Computed values

1. Nb$_4$InC$_2$O (P$\bar{6}$m2, #187): SevenNet-l3i5 (machine-learned potential) lowest zone-center optical phonon frequency (negative if imaginary) 49.30 cm^-1
2. ReB$_2$ (R$\bar{3}$m, #166), +1.6% biaxial strain in the (10-10) plane: r2SCAN lowest zone-center optical phonon frequency (negative if imaginary) 73.90 cm^-1
3. tetragonal SnHgCs₂Te₄ (No. 121): LDA lowest zone-center optical phonon frequency (negative if imaginary) 24.33 cm^-1
4. Mo$_3$S$_3$Se$_2$Te (P3m1, #156): r²SCAN+D3(BJ) lowest zone-center optical phonon frequency (negative if imaginary) 21.19 cm^-1
5. Al$_2$PBi (Pmc2$_1$, #26): PET-OMAD-S (machine-learned potential) lowest zone-center optical phonon frequency (negative if imaginary) 37.28 cm^-1, mean phonon thermal conductivity κ$_{ph}$ at a temperature of 300 K 11.49 W/(m·K), Tr(κ$_L$)/3 at 300 K with zero isotopic mass variance 11.49 W/(m·K)
6. B3NP2 (Imm2), +2.4% uniaxial strain along [001]: PBEsol lowest zone-center optical phonon frequency (negative if imaginary) 286.7 cm^-1, mean phonon thermal conductivity κ$_{ph}$ at a temperature of 300 K 113.6 W/(m·K), Tr(κ$_L$)/3 at 300 K with zero isotopic mass variance 119.4 W/(m·K)
7. CsVBr$_6$ (C2/m, #12): rev-vdW-DF2 lowest zone-center optical phonon frequency (negative if imaginary) 27.49 cm^-1
8. PbSnSSe (R3m, #160), at 1.5 GPa: PBEsol lowest zone-center optical phonon frequency (negative if imaginary) 45.15 cm^-1
9. AsGa$_2$Al$_2$N$_5$ (R3m, #160): SevenNet-l3i5 (machine-learned potential) lowest zone-center optical phonon frequency (negative if imaginary) 44.00 cm^-1
10. In$_2$Al$_3$As$_3$P$_2$ (Imm2, #44): PBEsol lowest zone-center optical phonon frequency (negative if imaginary) 52.32 cm^-1
11. InGa$_5$B$_2$P$_8$ (R3m, #160), on the lattice of InGa5B2As8: r2SCAN lowest zone-center optical phonon frequency (negative if imaginary) 40.50 cm^-1
12. V4CrFe (P4/mmm): HSEsol lowest zone-center optical phonon frequency (negative if imaginary) 123.8 cm^-1